Computed values

| Crystal | System | Method | Remark | Shortest distance from the molecule's H to the surface's Si [Å] | Net Bader charge of the adsorbed molecule [e] |
|---|---|---|---|---|---|
| amorphous SiO2 functionalized with 4.1 Si-CH3 groups per square nanometer | methoxo(methyl)bis(methylcyclopentadienyl)hafnium adsorbed, in-plane cell area 1.45 nm² | r2SCAN+rVV10 | one patch of a glass that a learned potential made; the slab may have a lower form | 2.88 | 0.01 |